First-principles data

formula; system; method; remark; segregation energy from a substitutional site in bulk Al3Sc (negative if bound) [eV]
Sc substituting for Al at the Σ3 (112)[1-10] symmetric tilt grain boundary in L12 Al3Sc; substituting on the most compressed Al site, one antisite atom per 1.64 nm²; r2SCAN; not checked against measurements; -0.46